Calculated properties

When diffusion of the Si vacancy in bulk C11b MoSi2 is calculated with DFT-PBEsol (remark: not checked against measurements), the energy barrier for migration is 0.59 eV.

When the reaction CCCO* → C2* + CO* on Rh(211) is calculated with r²SCAN+rVV10//rev-vdW-DF2 (remark: the same calculation in rev-vdW-DF2 missed its lab check; the slab's lower magnetic state isn't used), the E$_{TS}$ − E$_{IS}$, with the adsorbed reactant as initial state is 0.49 eV.

When the dissociation of adsorbed SiH$_{3}$SiH$_{2}$ into adsorbed SiH$_{3}$ and SiH$_{2}$ on the Si-terminated Mo$_{5}$Si$_{3}$(110) surface is calculated with rev-vdW-DF2 (remark: not checked against measurements), the reaction energy with each species adsorbed separately is -0.67 eV.

We ran DFT-r2SCAN on an O atom (bonded to 1 In and 3 Zn; 3.28 Å from the defect) at an O vacancy holding one H (charge +1; as H on metal; the missing O was bonded to 1 In, 1 Ga and 1 Zn; nearest metals Ga at 1.9 Å, Zn at 2.3 Å, In at 2.6 Å, Zn at 3.0 Å and In at 3.5 Å) in non-crystalline In–Ga–Zn oxide with [In]:[Ga]:[Zn] = 4:2:3 (remark: such values missed their lab check; a learned potential made the glass) and found that its oxygen-17 quadrupolar coupling C_Q is -0.93 MHz and its asymmetry η$_{Q}$ of the quadrupole coupling tensor is 0.88.

When monoclinic HfO$_{2}$ (P21/c) with uncompensated O vacancies on 3.12% of O sites (clamped to the polar phase's (111) plane at 0% biaxial strain, in its own lowest orientation, Hf32O62 cell) is calculated with r²SCAN+rVV10 (remark: the monoclinic phase is strongly distorted), the density (ρ) is 10.001 g/cm3 and the ω$_{eff}$ of the polar phonons is 282 cm^-1.

When the reaction O-H* + Ru(EtCp)2 → O-Ru(EtCp)* + EtCpH (Ru(EtCp)2 = bis(ethylcyclopentadienyl)ruthenium) at a full inhibitor layer of (dimethylamino)trimethylsilane (bound by SiMe3(NMe2) + H* → SiC3H9* + C2H7N; 2.5 per nm²) on low-cristobalite SiO$_{2}$(101) carrying 4.9 single (non-geminal) silanols per nm² (1.63 nm² cell, gas at 10 Pa) is calculated with transition-state theory on rev-vdW-DF2//r²SCAN+rVV10 (remark: not checked against measurements; a higher saddle may lie on the way; with estimated vibrations), the E$_{a}$(from adsorbed state, 250 °C) in the Arrhenius rate law is 3.81 eV, the log k (base 10, k in s⁻¹) for the surface reaction from the adsorbed state at 250 °C is -25.6, the log10 of the reverse rate constant in s⁻¹ at 250 °C is 7.0 and the log10 of the reactive sticking probability at 250 °C is -39.6.

When an In atom (bonded to 5 O; 2.83 Å from the defect) at interstitial H (charge -1; as a hydroxyl; nearest metals In at 2.5 Å, Zn at 2.7 Å, In at 2.7 Å, In at 2.8 Å and Zn at 3.1 Å) in non-crystalline In–Ga–Zn oxide with [In]:[Ga]:[Zn] = 3:1:1 is calculated with DFT-r2SCAN (remark: not checked against measurements; a learned potential made the glass; it may ionize in a larger cell; metals trap two of the electrons, and in HSE06 such forms are almost never as stable as charge +1; without the cell's charged background, about 0.2 eV higher per unit of positive charge; with the core hole its sign may differ), the In 1s binding energy shift in the initial-state approximation, relative to the In mean in the pristine film is -0.23 eV and the initial-state chemical shift of the In 1s XPS binding energy from the same atom's defect-free value is -0.06 eV.

When nickel on the hafnium site in baddeleyite-type hafnium dioxide (charge -1, spin 1/2, about C1 symmetry, nucleus: Ni with 6 O at 1.86 to 2.22 Å, part of the defect and with the most spin) is calculated with DD-PBE0 on HSE06 geometries (remark: the ground state is unsure), the spin-up minus spin-down electron count in the atom's Voronoi cell is 0.991 electrons.

When the reaction Cl* + H* → HCl(g) (recombinative desorption) at neighbouring atoms of two dimers in one row (Si-Cl and Si-H) on otherwise H-covered Si(001)-2×1, strained by +3.0% in its plane (2.51 nm² cell) is calculated with RPBE//r²SCAN+rVV10 (remark: not checked against measurements), the energy change of reaction, final state = separated products is 2.72 eV, the ΔE$_{r}$ to the adsorbed product state, prior to desorption is 2.82 eV and the energy needed to release the adsorbed product into the gas phase is -0.11 eV.

When gaseous Fe(CO)(NO)2⁺ (doublet, cation of: carbonyldinitrosyliron) is calculated with ωB97X-D3(BJ), the interatomic distance d(Fe-C) is 2.116 Å, the length of the shortest bond between central Fe and ligand N is 1.739 Å, the maximum centre-to-ligand Fe–N distance is 1.757 Å, the smallest ∠(C–Fe–N) is 116 deg, the largest ∠C–Fe–N is 124 deg and the bond angle ∠(N–Fe–N) is 119 deg.

We ran binary-encounter-Bethe (BEB) theory on Hartree-Fock orbitals with an ωB97M-V threshold on gaseous AlH2(NH2) (name: amidodihydridoaluminium) (remark: not checked against measurements) and found that its peak value of the total electron ionisation cross-section Q$_{ion}$ is 6.47 Å² and its energy of the electron-impact ionisation cross-section maximum is 65 eV.

When the reaction C6H6N* + H2O → aniline + OH* at a full inhibitor layer of aniline (bound by aniline + OH* → C6H6N* + H2O; 4.2 per nm²) on Cu$_{2}$O(100) with 5.6 bridging OH/nm² (model of native copper oxide) (1.43 nm² cell) is calculated with optB88-vdW//r²SCAN+rVV10 (remark: r2SCAN+rVV10 missed its lab check on layers' densities and losses; the gaseous product is hardly bound there), the energy of the adsorbed products relative to the separated reactants is 0.77 eV.